Calculated properties

## MgLuCu2 (P4/mmm, No. 123)
WC results
density of states within about 0.2 eV of the Fermi level: 0.488 states/eV per atom
mean Fermi velocity: 6.141 10⁵ m/s
energy relative to the Fm-3m structure: 35.47 meV/atom

## Sn3S2Te4 (P3m1, No. 156), keeping the Zr3S2Te4 lattice
BEEF-vdW results
density of states within about 0.2 eV of the Fermi level: 0.360 states/eV per atom